DFT results

## Sr$_{2}$Si (100) on a Fe$_{2}$O$_{3}$ (10-11) substrate
r²SCAN+rVV10 with HSE06 band edges results
valence band discontinuity ΔE$_{v}$ (positive if higher in the film): 2.34 eV
conduction band discontinuity ΔE$_{c}$ (positive if higher in the film): -0.307 eV

## RbIO$_{3}$ (11-20) on a BaSe (100) substrate
r²SCAN+rVV10 with HSE06 band edges results
valence band discontinuity ΔE$_{v}$ (positive if higher in the film): -1.74 eV
conduction band discontinuity ΔE$_{c}$ (positive if higher in the film): -0.820 eV

## Pm-3m CsCl(110) on P42/mnm GeO2(110)
r²SCAN+rVV10 with HSE06 band edges results
valence band discontinuity ΔE$_{v}$ (positive if higher in the film): 0.620 eV
conduction band discontinuity ΔE$_{c}$ (positive if higher in the film): 3.46 eV

## ferroelectric orthorhombic HfO$_{2}$ (110) on a Ba$_{3}$MgNb$_{2}$O$_{9}$ (11-20) substrate
r²SCAN+rVV10 with HSE06 band edges results
valence band discontinuity ΔE$_{v}$ (positive if higher in the film): -0.592 eV
conduction band discontinuity ΔE$_{c}$ (positive if higher in the film): 1.19 eV

## R-3m RbSmSe2(10-11) on Pnma BaCO3(001)
r²SCAN+rVV10 with HSE06 band edges results
remark: 4f levels left out
valence band discontinuity ΔE$_{v}$ (positive if higher in the film): 1.12 eV
conduction band discontinuity ΔE$_{c}$ (positive if higher in the film): -2.63 eV

## Dy$_{2}$O$_{3}$ (110) on a ZnTe (110) substrate
r²SCAN+rVV10 with HSE06 band edges results
remark: 4f levels left out
valence band discontinuity ΔE$_{v}$ (positive if higher in the film): -1.54 eV
conduction band discontinuity ΔE$_{c}$ (positive if higher in the film): 1.92 eV

## cubic ZnSe (111)A/orthorhombic Ag2BaSnSe4 (010)
r²SCAN+rVV10 with HSE06 band edges results
valence band discontinuity ΔE$_{v}$ (positive if higher in the film): -1.80 eV
conduction band discontinuity ΔE$_{c}$ (positive if higher in the film): -0.327 eV

## LiZnP (110) on a Ge (110) substrate, coincidence cell 2
r²SCAN+rVV10 with HSE06 band edges results
valence band discontinuity ΔE$_{v}$ (positive if higher in the film): -0.941 eV
conduction band discontinuity ΔE$_{c}$ (positive if higher in the film): 0.240 eV

## Pbam PbZrO3(001) on Fm-3m CaS(100)
r²SCAN+rVV10 with HSE06 band edges results
valence band discontinuity ΔE$_{v}$ (positive if higher in the film): -0.798 eV
conduction band discontinuity ΔE$_{c}$ (positive if higher in the film): -0.660 eV

## I-43m Ca4Al6O13(100) on Amm2 BaTiO3(100)
r²SCAN+rVV10 with HSE06 band edges results
valence band discontinuity ΔE$_{v}$ (positive if higher in the film): -0.286 eV
conduction band discontinuity ΔE$_{c}$ (positive if higher in the film): 1.79 eV

## PbZrO$_{3}$ (001) on a CdGeAs$_{2}$ (100) substrate
r²SCAN+rVV10 with HSE06 band edges results
valence band discontinuity ΔE$_{v}$ (positive if higher in the film): -1.92 eV
conduction band discontinuity ΔE$_{c}$ (positive if higher in the film): 1.16 eV

## RbLuS$_{2}$ (0001) on a CaS (100) substrate
r²SCAN+rVV10 with HSE06 band edges results
valence band discontinuity ΔE$_{v}$ (positive if higher in the film): 2.98 eV
conduction band discontinuity ΔE$_{c}$ (positive if higher in the film): 2.82 eV